DFT results

Within r²SCAN, a Ga atom (bonded to 4 O at 1.81 to 1.92 Å) in amorphous oxide of Ga and Zn in the atomic ratio 5:1 (pristine, quenched model 8) (remark: such values missed their lab check; a learned potential made the glass) is found to have a ⁷¹Ga quadrupole coupling C_Q (eQV_zz/h) of 15.3 MHz and a ηQ of 0.32.

A Ga atom (bonded to 5 O at 1.86 to 2.21 Å) in amorphous oxide of In and Ga in the atomic ratio 1:5 (pristine, quenched model 8) was studied in HSE06 on r2SCAN geometries (remark: such values missed their lab check; a learned potential made the glass), where its ⁷¹Ga quadrupole coupling C_Q (eQV_zz/h) equals -25.4 MHz.

Within HSE06 on r2SCAN geometries, a Ga atom (bonded to 4 O; 3.30 Å from the defect) at an O vacancy with one H 2.9 Å away (charge -1; as H on metal; the missing O was bonded to 2 Ga and 1 Zn; the metals nearest to the vacant site are In at 2.1 Å, In at 2.1 Å, Zn at 2.2 Å, Zn at 3.3 Å and Ga at 3.4 Å) in amorphous oxide with a metal composition of In:Ga:Zn = 2:1:2 (remark: such values missed their lab check; a learned potential made the glass; it may ionize in a larger cell; metals trap two of the electrons, and in HSE06 such forms are almost never as stable as charge +1; includes a lasting rearrangement of the glass) is found to have a ⁷¹Ga quadrupole coupling C_Q (eQV_zz/h) of -20.4 MHz.

Within LAK on r2SCAN geometries, a Ga atom (neighbours O at 1.86, 1.88, 1.94 and 2.17 Å; H at 1.64 Å; nearest metal Ga at 3.00 Å; 1.64 Å from the defect) at an O vacancy holding one H (charge -1; as H on metal; the missing O was bonded to 1 In and 2 Ga; nearest metals In at 1.8 Å, Ga at 1.8 Å, Ga at 2.4 Å, Ga at 3.2 Å and Ga at 3.3 Å) in amorphous oxide with a metal composition of In:Ga:Zn = 1:4:1 (remark: such values missed their lab check; a learned potential made the glass; metals trap two of the electrons, and in HSE06 such forms are almost never as stable as charge +1) is found to have a ⁷¹Ga quadrupole coupling C_Q (eQV_zz/h) of -16.2 MHz and a ηQ of 0.77.

Within LAK on r2SCAN geometries, a Ga atom (neighbours O at 1.82, 1.85, 1.90 and 1.91 Å; nearest metal Ga at 3.02 Å; 2.16 Å from the defect) at an O vacancy (charge +2; the missing O was bonded to 2 Ga and 2 Zn; nearest metals Ga at 2.2 Å, Zn at 2.4 Å, Ga at 2.4 Å, Zn at 2.7 Å and Zn at 2.8 Å) in amorphous oxide of Ga and Zn in the atomic ratio 2:1 (remark: such values missed their lab check; a learned potential made the glass) is found to have a ⁷¹Ga quadrupole coupling C_Q (eQV_zz/h) of 28.2 MHz and a ηQ of 0.44.

A Ga atom (with a share of the trapped electrons; neighbours O at 1.89, 1.89 and 2.06 Å; nearest metal Zn at 2.52 Å; 1.95 Å from the defect) at an O vacancy (charge 0; the missing O was bonded to 2 Ga and 1 Zn; nearest metals Zn at 1.5 Å, Ga at 1.9 Å, Ga at 2.4 Å, Zn at 3.2 Å and Zn at 3.4 Å) in amorphous Ga-Zn oxide (Ga:Zn = 1:2) was studied in LAK on r2SCAN geometries (remark: such values missed their lab check; a learned potential made the glass), where its ⁷¹Ga quadrupole coupling C_Q (eQV_zz/h) equals 28.2 MHz and its ηQ equals 0.84.

Within HSE06 on r2SCAN geometries, a Ga atom (bonded to 5 O; 2.45 Å from the defect) at interstitial H (charge +1; as a hydroxyl; nearest metals In at 2.3 Å, Ga at 2.4 Å, Ga at 2.7 Å, In at 3.0 Å and In at 3.2 Å) in amorphous In-Ga oxide (In:Ga = 2:1) (remark: such values missed their lab check; a learned potential made the glass) is found to have a ⁷¹Ga quadrupole coupling C_Q (eQV_zz/h) of -18.3 MHz.

Within r²SCAN, a Ga atom (bonded to 5 O at 1.84 to 2.11 Å) in amorphous oxide with a metal composition of In:Ga:Zn = 2:3:1 (pristine, quenched model 5) (remark: such values missed their lab check; a learned potential made the glass; the sign means little, as η is near 1) is found to have a ⁷¹Ga quadrupole coupling C_Q (eQV_zz/h) of 6.0 MHz and a ηQ of 0.98.

A Ga atom (bonded to 4 O at 1.78 to 1.92 Å) in amorphous oxide with a metal composition of In:Ga:Zn = 2:1:3 (pristine, quenched model 7) was studied in r²SCAN (remark: such values missed their lab check; a learned potential made the glass), where its ⁷¹Ga quadrupole coupling C_Q (eQV_zz/h) equals 18.6 MHz and its ηQ equals 0.79.

A Ga atom (bonded to 5 O; 3.59 Å from the defect) at interstitial H (charge +1; as a hydroxyl; nearest metals Ga at 2.3 Å, Ga at 2.6 Å, In at 2.8 Å, Zn at 2.9 Å and In at 3.0 Å) in InGaZnO₄ quenched into the amorphous state at 3 K ps⁻¹ was studied in LAK on r2SCAN geometries (remark: such values missed their lab check; a learned potential made the glass; includes a lasting rearrangement of the glass), where its ⁷¹Ga quadrupole coupling C_Q (eQV_zz/h) equals -2.3 MHz.

Within LAK on r2SCAN geometries, a Ga atom (bonded to 4 O; 3.38 Å from the defect) at an O vacancy (charge 0; the missing O was bonded to 1 In and 2 Ga; nearest metals Ga at 1.7 Å, In at 1.8 Å, Ga at 2.4 Å, Ga at 3.4 Å and Ga at 3.4 Å) in amorphous oxide of In and Ga in the atomic ratio 1:2 (remark: such values missed their lab check; a learned potential made the glass; it may ionize in a larger cell; the sign means little, as η is near 1) is found to have a ⁷¹Ga quadrupole coupling C_Q (eQV_zz/h) of -13.9 MHz.

A Ga atom (bonded to 5 O at 1.86 to 2.01 Å) in a-Ga₂O₃ (pristine, quenched model 7) was studied in r²SCAN (remark: such values missed their lab check; a learned potential made the glass), where its ⁷¹Ga quadrupole coupling C_Q (eQV_zz/h) equals -6.6 MHz and its ηQ equals 0.56.

A Ga atom (bonded to 4 O; to 5 O without the defect; 2.03 Å from the defect) at an O vacancy (charge +2; the missing O was bonded to 2 In and 2 Ga; nearest metals Ga at 2.0 Å, Ga at 2.1 Å, In at 2.4 Å, In at 2.5 Å and Ga at 3.2 Å) in amorphous In-Ga oxide (In:Ga = 1:1) was studied in r²SCAN (remark: such values missed their lab check; a learned potential made the glass), where its ⁷¹Ga quadrupole coupling C_Q (eQV_zz/h) equals -19.5 MHz and its ηQ equals 0.65.

Within r²SCAN, a Ga atom (bonded to 5 O at 1.95 to 2.02 Å) in amorphous oxide of Ga and Zn in the atomic ratio 1:1 (pristine, quenched model 5) (remark: such values missed their lab check; a learned potential made the glass) is found to have a ⁷¹Ga quadrupole coupling C_Q (eQV_zz/h) of 16.7 MHz and a ηQ of 0.11.

A Ga atom (bonded to 4 O; 3.54 Å from the defect) at an O vacancy holding one H (charge -1; as H on metal; the missing O was bonded to 4 Zn; nearest metals Zn at 1.6 Å, Zn at 1.8 Å, Zn at 1.8 Å, Zn at 2.3 Å and Zn at 3.1 Å) in amorphous oxide with a metal composition of In:Ga:Zn = 1:3:6 was studied in LAK on r2SCAN geometries (remark: such values missed their lab check; a learned potential made the glass; metals trap two of the electrons, and in HSE06 such forms are almost never as stable as charge +1), where its ⁷¹Ga quadrupole coupling C_Q (eQV_zz/h) equals -7.2 MHz.

Within HSE06 on r2SCAN geometries, a Ga atom (bonded to 4 O at 1.82 to 1.93 Å) in amorphous In-Ga-Zn oxide (In:Ga:Zn = 3:1:1) (defect-free, quenched sample 7) (remark: such values missed their lab check; a learned potential made the glass) is found to have a ⁷¹Ga quadrupole coupling C_Q (eQV_zz/h) of -16.6 MHz.

Within HSE06 on r2SCAN geometries, a Ga atom (bonded to 5 O; 3.79 Å from the defect) at an O vacancy holding two H (charge 0; as two H on metals; the missing O was bonded to 2 In and 2 Ga; nearest metals Ga at 1.6 Å, Ga at 1.9 Å, In at 2.9 Å, In at 3.4 Å and In at 3.5 Å) in amorphous oxide with a metal composition of In:Ga:Zn = 3:2:1 (remark: such values missed their lab check; a learned potential made the glass; includes a lasting rearrangement of the glass) is found to have a ⁷¹Ga quadrupole coupling C_Q (eQV_zz/h) of -18.7 MHz.

Within HSE06 on r2SCAN geometries, a Ga atom (bonded to 4 O; 2.40 Å from the defect) at interstitial H (charge +1; as a hydroxyl; nearest metals Ga at 2.3 Å, Ga at 2.4 Å, Zn at 2.5 Å, Zn at 2.9 Å and Ga at 3.1 Å) in amorphous oxide with a metal composition of In:Ga:Zn = 1:3:2 (remark: such values missed their lab check; a learned potential made the glass; includes a lasting rearrangement of the glass) is found to have a ⁷¹Ga quadrupole coupling C_Q (eQV_zz/h) of -12.9 MHz.

Within HSE06 on r2SCAN geometries, a Ga atom (bonded to 5 O at 1.82 to 2.12 Å) in amorphous oxide of In and Ga in the atomic ratio 3:1 (pristine, quenched model 7) (remark: such values missed their lab check; a learned potential made the glass) is found to have a ⁷¹Ga quadrupole coupling C_Q (eQV_zz/h) of 21.9 MHz.

Within LAK on r2SCAN geometries, a Ga atom (bonded to 4 O; 3.91 Å from the defect) at an O vacancy with one H 2.1 Å away (charge -1; as H on metal; the missing O was bonded to 1 Ga and 3 Zn; the metals nearest to the vacant site are Ga at 1.5 Å, Zn at 1.7 Å, Zn at 1.8 Å, Zn at 2.0 Å and Zn at 3.3 Å) in amorphous oxide with a metal composition of In:Ga:Zn = 1:1:2 (remark: such values missed their lab check; a learned potential made the glass; it may ionize in a larger cell; metals trap two of the electrons, and in HSE06 such forms are almost never as stable as charge +1) is found to have a ⁷¹Ga quadrupole coupling C_Q (eQV_zz/h) of 14.7 MHz.

Within HSE06 on r2SCAN geometries, a Ga atom (bonded to 4 O at 1.80 to 1.88 Å) in amorphous oxide with a metal composition of In:Ga:Zn = 5:1:6 (pristine, quenched model 5) (remark: such values missed their lab check; a learned potential made the glass) is found to have a ⁷¹Ga quadrupole coupling C_Q (eQV_zz/h) of 14.3 MHz.